| Compound | Space group | Case | Functional | Remark | Energy of formation [eV] |
|---|---|---|---|---|---|
| WOI3 | P42/mnm | neutral Cu interstitial (Cu_i), 40-atom cell, from the pure elements | r2SCAN meta-GGA | doubtful: it includes the strain energy of another functional's geometry | -1.09 |
| BiSn2Ga2 | I4/mmm | neutral Bi vacancy (V_Bi), 25-atom cell, from the pure elements | MACE-MPA-0 (machine-learned potential) | - | 0.30 |
| In2GaAlAs4 | I-42m | neutral In interstitial, 40-atom cell, from the pure elements | DFT (PBEsol) | doubtful | 2.11 |
| Cd3Hg2Se5 | Cm | neutral Se interstitial, 30-atom cell, from the pure elements | r²SCAN+SOC | doubtful: it includes the strain energy of another functional's geometry | 1.41 |
| Zn2ScSbO6 | R3 | neutral Sb-on-Sc antisite (Sb_Sc), 40-atom cell, from the pure elements | DFT (PBEsol) | - | 7.00 |
| SnNiMg14 | P-6m2 | neutral B interstitial (B_i), 32-atom cell, from the pure elements | HSE06 hybrid DFT | doubtful: it includes the strain energy of another functional's geometry | 1.12 |
| TiNb3C2Ge2 | P3m1 | neutral Ti self-interstitial (Ti_i), 32-atom cell, from the pure elements | MACE-MPA-0 (machine-learned potential) | - | 1.59 |
| ordered Hg0.8Zn0.2Se0.4Te0.6 | Cm | neutral Te vacancy (V_Te) (site 3 of 3), 30-atom cell, from the pure elements | MS1 | doubtful: it includes the strain energy of another functional's geometry | 1.71 |
| In7P5Sb2 | P1 | neutral P vacancy (site 4 of 5), 28-atom cell, from the pure elements | r2SCAN meta-GGA | - | 2.67 |
| Sc6YN7 | Immm | neutral Sc vacancy (V_Sc) (site 2 of 3), 28-atom cell, from the pure elements | r2SCAN meta-GGA | - | 10.61 |
| HfZr4C5 | I4/mmm | neutral Zr-on-Hf antisite, 50-atom cell, from the pure elements | r2SCAN meta-GGA | - | 0.13 |
| ordered Sn0.25Ge0.75 | R3m | neutral Sn-on-Ge antisite (Sn_Ge) (site 6 of 6), 32-atom cell, Ge-rich | r²SCAN+rVV10 | - | 0.19 |